Simulation summary

formula  space group  system  functional  remark  result
W  Im-3m  Be on W's site  DFT (r2SCAN)  not checked against measurements  heat of solution of Be from bulk beryllium 1.13 eV
Zr  P63/mmc  interstitial Mn  PBEsol on r²SCAN geometries  not checked against measurements  heat of solution of Mn from bulk manganese 1.17 eV
cubic trimolybdenum silicide (Mo₃Si)  Pm3̄n, cubic  Hf at the Si position, chemical potentials bounded by the elemental phases or spontaneous vacancy formation, competing compounds not considered  RPBE on r²SCAN geometries  not checked against measurements  heat of solution of bulk hafnium at the Mo-rich limit 0.91 eV; heat of solution of bulk hafnium at the Si-rich limit 2.13 eV
Nb2N  P-31m  interstitial Cl, most stable site, Cl takes a site of N and pushes that atom out, Cl next to 6 Nb and 1 N, host N displaced off the lattice sites, Cl taken from Cl2 gas  DFT (r2SCAN)  not checked against measurements; the lowest interstitial has a host atom off its site, which may take a high barrier to reach; in the undisturbed crystal it would dissolve less, bind to vacancies more strongly and perhaps move faster  solution energy E_sol excluding zero-point energy 3.67 eV; heat of solution with zero-point correction 3.72 eV
tetragonal AlTiN₂  I4₁/amd, tetragonal  Sb at the N position, alloy with ordered site occupancies  optB86b-vdW on r²SCAN geometries  not checked against measurements  E_sol(Sb) vs. bulk Sb and N₂ 12.21 eV
hexagonal zirconium diboride (ZrB₂)  P6/mmm, hexagonal  Ga at the Zr position, chemical potentials bounded by the elemental phases or spontaneous vacancy formation, competing compounds not considered  PBEsol on r²SCAN geometries  not checked against measurements; may not be converged with the cell's size  heat of solution of bulk gallium at the Zr-rich limit 5.16 eV; heat of solution of bulk gallium at the B-rich limit 1.92 eV
cubic rhodium aluminide (RhAl)  Pm3̄m, cubic  Ir at the Al position, chemical potentials bounded by the elemental phases or spontaneous vacancy formation, competing compounds not considered  PBEsol on r²SCAN geometries  not checked against measurements  heat of solution of bulk iridium at the Rh-rich limit 1.10 eV; heat of solution of bulk iridium at the Al-rich limit 3.03 eV
orthorhombic rhodium silicide (RhSi)  Pnma, orthorhombic  W at the Si position, chemical potentials bounded by the elemental phases or spontaneous vacancy formation, competing compounds not considered  RPBE on r²SCAN geometries  not checked against measurements  heat of solution of bulk tungsten at the Rh-rich limit 1.82 eV; heat of solution of bulk tungsten at the Si-rich limit 3.40 eV
hexagonal niobium disilicide (NbSi₂)  P6₂22, hexagonal  Cu at the Si position, chemical potentials bounded by the elemental phases or spontaneous vacancy formation, competing compounds not considered  PBEsol on r²SCAN geometries  not checked against measurements  heat of solution of bulk copper at the Nb-rich limit 0.32 eV; heat of solution of bulk copper at the Si-rich limit 1.31 eV
tetragonal dititanium nitride (Ti₂N)  P4₂/mnm, tetragonal  Na at an interstitial site  PBEsol on r²SCAN geometries  not checked against measurements  heat of solution of Na from bulk sodium 6.07 eV
orthorhombic molybdenum mononitride (MoN)  Pnma, orthorhombic  one P atom captured by the Mo monovacancy, P coordinated by 3 N, vacancy formation energy included, P referenced to P2 gas and removed Mo to elemental Mo  PBEsol on rescaled r²SCAN geometries  not checked against measurements; the defect's cell may have distorted, which slightly raises its energy  solution energy E_sol excluding zero-point energy 2.44 eV; E_sol incl. r2SCAN ZPE 2.48 eV
cubic gold (Au)  Fm3̄m, cubic  Hf at a substitutional site  DFT (r2SCAN)  not checked against measurements  heat of solution of Hf from bulk hafnium -1.71 eV
La₂Si₂O₇ with an amorphous structure  -  one Ne atom, lowest-energy interstitial site of one cell, centre 2.6 Å from the nearest pristine host atom, shortest contact with the host Ne···O 2.61 Å  r²SCAN on r²SCAN+rVV10 geometries  not checked against measurements; a learned potential made the glass; bonds of the glass change; counted from a lower form of the glass; a structure isn't fully relaxed  ΔE_sol (free gas → dissolved state, negative if exothermic) 0.14 eV
amorphous TiB₂ with one added Li atom  -  initially placed in the largest voids and relaxed, averaged over sites  DFT (r2SCAN)  not checked against measurements; a learned potential made the glass; the glass settled further at some sites  insertion energy relative to bulk Li -0.29 eV
orthorhombic titanium disilicide (TiSi₂)  Fddd, orthorhombic  Cr at the Ti position  PBEsol on r²SCAN geometries  not checked against measurements  Cr impurity formation energy, referenced to bulk Cr and bulk Ti 0.93 eV
orthorhombic dimolybdenum carbide (Mo₂C)  Pbcn, orthorhombic  Li at an interstitial site  DFT (r2SCAN)  not checked against measurements  heat of solution of Li from bulk lithium 2.95 eV